Computed values

ordered TaW$_{0.5}$Mo$_{0.5}$Co$_4$ (P3m1), zirconium dopant on a tantalum site (Zr$_\text{Ta}$) (next to 12 Co, 3 Ta and 1 W), sublattice concentration 1/6 by DFT (PBEsol) -> substitution energy E$_{sub}$ 0.0 eV
AlCoHfRu (F$\bar{4}$3m) by hybrid DFT (HSE06) -> theoretical E$_g$ (direct) 0.565 eV